formula; symmetry; case; method; remark; magnetic moment per atom [Bohr magnetons per atom]
TaTi3CN3; P3m1; lattice parameters set to TaW3CN3 values; optB86b-vdW; -; 0.08
Ba3CaFe2Se9; P3m1; -; HSE06 hybrid DFT; not the ground state; 0.02
CoAg5; Cmmm; on the lattice of PtAg5; r2SCAN meta-GGA; -; 0.33
EuRhGa; P4/nmm; -; r2SCAN meta-GGA; -; 2.36